Simulation summary

Q: What does r²SCAN give for the (10$\bar{1}$2) surface plane of trigonal Th$_2$O$_2$S (P$\bar{3}$m1)?
A: The WF is 2.54 eV.

Task: estimate the r2SCAN+rVV10 result for orthorhombic CuS (Pbca).
Answer: net magnetization 0.00 μB per atom

Q: What does r2SCAN+rVV10 give for monoclinic Zr$_4$O$_6$(OH)$_4$·H$_2$O (C2/c)?
A: The electron self-trapping energy is 0.33 eV and the depth of the electron polaron state below the conduction band minimum is 0.97 eV.

Q: What does HSE give for tetragonal ZnHg$_2$GeTe$_4$ (I$\bar{4}$2m)?
A: The calculated energy gap is 0.53 eV.